{"compound": "wurtzite GaN doped with 41.7% La on the cation sites", "system": "zero external stress, random alloy modelled by one Ga28La20N48 SQS", "method": "DFT-PBEsol", "remark": "not checked against measurements", "electromechanical coupling kt² [%]": 5.1}
{"compound": "gaseous GaBr3(C2H4)⁺", "system": "doublet, cation of: tribromo(ethylene)gallium", "method": "ωB97X-D3(BJ)", "highest Hirshfeld spin population on one Br atom": 0.50, "Hirshfeld spin population on the ethylene ligand": 0.00}